Q: What does DFT (r2SCAN) give for NdCo4B4 (neodymium cobalt boride) [#86]?
A: The magnitude of the B quadrupole coupling constant is 1.15 MHz and the highest-frequency B NQR line is 0.604 MHz.

Task: estimate the DFT (r2SCAN) result for Mg2Zn2In intermetallic [#65].
Answer: magnitude of the Zn quadrupole coupling constant 15.1 MHz, highest-frequency Zn NQR line 4.31 MHz, Vzz at the In nucleus 7.04 ×10²¹ V/m², EFG asymmetry (In) 0.82, magnitude of the In quadrupole coupling constant 131 MHz and highest-frequency In NQR line 20.7 MHz

Q: What does DFT (r2SCAN) give for Ca2ZrTiN4 (calcium zirconium titanium nitride) [#10]?
A: The magnitude of the Ti quadrupole coupling constant is 6.76 MHz and the highest-frequency Ti NQR line is 1.32 MHz.

Q: What does DFT (r2SCAN) give for NbCoAs (niobium cobalt arsenide) [#62]?
A: The magnitude of the Co quadrupole coupling constant is 14.4 MHz, the highest-frequency Co NQR line is 2.98 MHz, the Vzz at the As nucleus is 3.76 ×10²¹ V/m², the EFG asymmetry (As) is 0.12, the magnitude of the As quadrupole coupling constant is 28.3 MHz and the highest-frequency As NQR line is 14.2 MHz.

Task: estimate the r2SCAN+rVV10 result for Rb3Bi3NpS8 (rubidium bismuth neptunium sulfide) [#166].
Answer: magnitude of the Bi quadrupole coupling constant 59.7 MHz and highest-frequency Bi NQR line 9.31 MHz

Task: estimate the DFT (r2SCAN) result for Ge2SbO6 [#15].
Answer: magnitude of the Sb quadrupole coupling constant 53.1 MHz and highest-frequency Sb NQR line 14.6 MHz

Task: estimate the r2SCAN+rVV10 result for InSn2Bi intermetallic [#59].
Answer: magnitude of the Bi quadrupole coupling constant 371 MHz and highest-frequency Bi NQR line 60.7 MHz

Task: estimate the DFT (r2SCAN) result for RhPdZnIn intermetallic [#47].
Answer: magnitude of the In quadrupole coupling constant 108 MHz and highest-frequency In NQR line 18.1 MHz

Q: What does r2SCAN+rVV10 give for CuN2F2 [#12]?
A: The magnitude of the N quadrupole coupling constant is 5.65 MHz, the highest-frequency N NQR line is 4.26 MHz, the Vzz at the F nucleus is -8.14 ×10²¹ V/m² and the EFG asymmetry (F) is 0.70.

Task: estimate the DFT (r2SCAN) result for Gd2Sc2Ga2O [I4/mmm].
Answer: magnitude of the Sc quadrupole coupling constant 13.3 MHz, highest-frequency Sc NQR line 2.86 MHz, Vzz at the Ga nucleus 0.90 ×10²¹ V/m², EFG asymmetry (Ga) 0.00, magnitude of the Ga quadrupole coupling constant 3.72 MHz and highest-frequency Ga NQR line 1.86 MHz

Q: What does DFT (r2SCAN) give for Cs2ThN6O18 [#14]?
A: The magnitude of the Th quadrupole coupling constant is 641 MHz and the highest-frequency Th NQR line is 181 MHz.

Q: What does DFT (r2SCAN) give for NiAlGe (nickel aluminum germanide) [#129]?
A: The magnitude of the Al quadrupole coupling constant is 5.03 MHz, the highest-frequency Al NQR line is 1.51 MHz, the Vzz at the Ge nucleus is -7.39 ×10²¹ V/m², the EFG asymmetry (Ge) is 0.00, the magnitude of the Ge quadrupole coupling constant is 35.0 MHz and the highest-frequency Ge NQR line is 5.84 MHz.